Computed values

Pt5V4Nb (101) surface in P4/mmm, 10.7 Å film by SOGGA (remark: doubtful: the cells may differ in a second way, such as a distortion that only some of them made, so their differences needn't come from the stated change) -> density of states within about 0.2 eV of the Fermi level 1.041 states/eV per atom
Mn6MgP4 in P-6m2 by DFT-PBEsol -> density of states within about 0.4 eV of the Fermi level 0.819 states/eV per atom, spin polarisation near the Fermi level -17.93 %, largest spin moment on one atom 1.756 μB
SrPd2Al in Pmmn by DFT (LDA) -> density of states within about 0.2 eV of the Fermi level 0.342 states/eV per atom
Sn2Pd4La (001) surface in P4_2/mnm, 4.2 Å film by rev-vdW-DF2 (remark: doubtful: it includes the strain energy of another functional's geometry) -> surface energy 1.15 J/m2
In4PSb3 in R3m by PET-OMAD-S (machine-learned potential) -> volume 32.2 Å³/atom
FeWV2 in Fm-3m, Vac_W^0, 32-atom cell by DFT-r2SCAN -> mean outward shift of the defect site's first shell of neighbours -0.094 Å, largest shift of a host atom 0.094 Å
AlCo2Si (110) surface in P4/mmm, 3.8 Å film by DFT-HSE06 -> density of states within about 0.2 eV of the Fermi level 0.149 states/eV per atom, spin polarisation near the Fermi level 8.86 %, largest spin moment on one atom 1.556 μB
NbTa2Si2 in P4/mbm, Mn_Nb, 1 in 6 by DFT-PBEsol -> substitution energy 0.77 eV
Heusler MnCo2Si in Fm-3m, Mg substituting for Si, 1 in 8 by DFT-PBEsol -> density of states within about 0.4 eV of the Fermi level 0.401 states/eV per atom, net spin moment of the cell 38 μB, largest spin moment on one atom 2.907 μB
AlCuGe (110) surface in F-43m, 6.1 Å film by DFT-HSE06 -> calculated band gap 0.00 eV
RhKF6 (11-20) surface in R-3, 11.2 Å film by HSE12s -> ionization energy 10.43 eV
Bi2ZnO4 (010) surface in C2/m, 6.8 Å film by HSE12s+SOC -> ionization energy 6.38 eV